Simulation summary

wurtzite Al0.67Sc0.33N co-doped with Mg (4.17% of cation sites) and Hf (4.17% of cation sites), stress-free, Al28Sc16Hf2Mg2N48 SQS supercell, one configuration; r2SCAN+rVV10; V per cation: 23.52 Å^3; ratio of lattice constants c/a: 1.514; average internal structural parameter u: 0.3983
HfO2 (polar orthorhombic, Pca2_1) co-doped with Al on 12.5% and Ge on 6.25% of cation sites, with charge-compensating vacancies on 3.12% of the O sublattice, stress-free, single Hf26Al4Ge2O62 special quasirandom structure, lowest-barrier path found without constraints for polarization reversal in 32 formula units; r2SCAN+rVV10 (remark: the polar phase is strongly distorted); transition-state cell volume normalized per cation site: 32.54 Å^3; theoretical band gap Eg (at the transition state): 4.13 eV
Ga-substituted wurtzite Al0.67Sc0.33N (16.7% cation-site substitution), (0001) film, 0% biaxial strain, one Al24Sc16Ga8N48 SQS, lowest-barrier unconstrained switching path found, 48 f.u.; r2SCAN+rVV10; transition-state cell volume normalized per cation site: 23.52 Å^3; axial ratio c/a of the saddle-point configuration: 1.554; theoretical band gap Eg (at the transition state): 3.34 eV
wurtzite AlN co-doped with Mg (16.7% of cation sites) and Ta (8.33% of cation sites), (0001) layer under equibiaxial strain of -3%, one Al36Mg8Ta4N48 special quasi-random cell, domain-wall-free polarity inversion through the h-BN-like layered structure; r2SCAN+rVV10; transition-state cell volume normalized per cation site: 19.11 Å^3; axial ratio c/a of the saddle-point configuration: 1.504; theoretical band gap Eg (at the transition state): 0.87 eV
(Y, Ta)-codoped t-ZrO2 (P42/nmc) with dopants on 3.12% and 3.12% of cation sites, respectively, stress-free, Zr30YTaO64 SQS supercell, one configuration; r2SCAN+rVV10; V per cation: 33.67 Å^3
(La, Nb)-codoped t-HfO2 (P42/nmc) with dopants on 6.25% and 6.25% of cation sites, respectively, in-plane cell vectors of the polar phase's (001) plane scaled by 0% biaxial strain, own orientation of lowest energy, one special quasi-random Hf28La2Nb2O64 cell; r2SCAN+rVV10 (remark: the tetragonal cell is distorted, and is tetragonal only on average); V per cation: 33.88 Å^3; average in-plane stress (positive = tensile, negative = compressive): -0.4 GPa
polar orthorhombic (Pca21) HfO2 with Al on 6.25% of the cation sites and Nb on 6.25% of the cation sites, (001) film at -2% biaxial strain, one quasi-random Hf28Al2Nb2O64 cell; r2SCAN+rVV10; V per cation: 31.83 Å^3; mean polar shift of the anions from ideal fluorite positions: 0.280 Å; average in-plane stress (positive = tensile, negative = compressive): -9.7 GPa
rock salt AlN with Zn on 25% of the cation sites and Zr on 25% of the cation sites, stress-free, one quasi-random Al24Zn12Zr12N48 cell; r2SCAN+rVV10; V per cation: 19.78 Å^3
monoclinic (P21/c) ZrO2 with Ge on 6.25% of the cation sites, clamped to the polar phase's (111) plane at +3% biaxial strain, in its own lowest orientation, one quasi-random Zr30Ge2O64 cell; r2SCAN+rVV10; V per cation: 34.31 Å^3; average in-plane stress (positive = tensile, negative = compressive): 1.3 GPa
rock salt Al0.67Sc0.33N with Gd on 8.33% of the cation sites, stress-free, one quasi-random Al28Sc16Gd4N48 cell; r2SCAN+rVV10; V per cation: 20.10 Å^3
Sc-doped tetragonal (P42/nmc) HfO2 with Sc on 6.25% of cation sites and compensating vacancies on 1.56% of O sites, in-plane cell vectors of the polar phase's (111) plane scaled by +2% biaxial strain, own orientation of lowest energy, one special quasi-random Hf30Sc2O63 cell; r2SCAN+rVV10 (remark: the tetragonal cell is distorted, and is tetragonal only on average); V per cation: 33.43 Å^3; average in-plane stress (positive = tensile, negative = compressive): 1.4 GPa
vacancy-compensated Al-doped Pca2₁ HfO2, Al on 12.5% of cation sites and vacancies on 3.12% of O sites, (001) film, +2% biaxial strain, one Hf28Al4O62 SQS; r2SCAN+rVV10 (remark: a more distorted form of the stress-free polar phase is lower); V per cation: 33.78 Å^3; mean polar shift of the anions from ideal fluorite positions: 0.176 Å; average in-plane stress (positive = tensile, negative = compressive): 7.0 GPa